* AlN (aluminum nitride), complex of a Mg-on-Al substitution and a Hf-on-Al substitution, charge +1, spin 1/2, about Cs symmetry, nucleus: N with 4 Al at 1.89 to 1.90 Å, 2.89 Å from the atom with the most spin: HSE06 ¹⁴N Fermi contact hyperfine constant 2.60 MHz, ¹⁴N anisotropic hyperfine constant b (A∥ = a + 2b) 3.48 MHz, ¹⁴N quadrupole coupling constant e²qQ/h 0.43 MHz, asymmetry parameter η 0.07, local spin population from Voronoi analysis 0.062 electrons, s contribution to the site's PAW-sphere spin magnetisation 0.002 electrons